Calculations on the (100) surface of AgZrO(AsO<sub>4</sub>) in #15 (top layer O, then O and AgZrOAs, from the bulk band edges) with HSE yield a CBM depth below vacuum of 3.54 eV.
Calculations on the (100) surface of BaZrN<sub>2</sub> in #129 (top layer BaZrN<sub>2</sub>, then BaZrN<sub>2</sub>, from the bulk band edges) with HSE yield a CBM depth below vacuum of 1.18 eV.
With r2SCAN+U, we obtain for the (11-1) surface of SrNiRuO<sub>6</sub> in #5 (top layer 0.5 O (out of 2 O), then 2 O and Ni, from the bulk band edges) a CBM depth below vacuum of 5.58 eV.
Calculations on the (110) surface of Ca<sub>2</sub>Hf<sub>3</sub>O<sub>8</sub> in #12 (top layer O, then O and Ca, from the bulk band edges) with HSE yield a CBM depth below vacuum of 1.54 eV.
Calculations on the (21-30) surface of stillwellite-type barium borophosphate (top layer O, then half a layer of O, BaP (out of Ba<sub>2</sub>BP<sub>2</sub>O<sub>2</sub>), O (out of 3 O), O (out of BO<sub>2</sub>), O, half a layer of O, BaBP (out of Ba<sub>2</sub>BP<sub>2</sub>O<sub>2</sub>), BO<sub>2</sub>, O, 3 O, O, BO (out of BO<sub>2</sub>) and BaP, from the bulk band edges) with HSE yield a CBM depth below vacuum of 0.33 eV.
Calculations on the (0001) surface of tetradymite (Bi<sub>2</sub>Te<sub>2</sub>S) in #166 (top layer Te, then Bi, from the bulk band edges) with r2SCAN+rVV10 yield a CBM depth below vacuum of 4.63 eV.
With r2SCAN+rVV10, we obtain for the (110) surface of In<sub>2</sub>GeSe<sub>4</sub> in #12 (top layer Se, then In, from the bulk band edges) a CBM depth below vacuum of 4.87 eV.
Calculations on the (001) surface of C<sub>13</sub>H<sub>14</sub>Cl<sub>2</sub>N<sub>2</sub>Pb in #11 (top layer 2 H, then 2 H and Cl, from the bulk band edges) with r2SCAN+rVV10 yield a CBM depth below vacuum of 2.41 eV.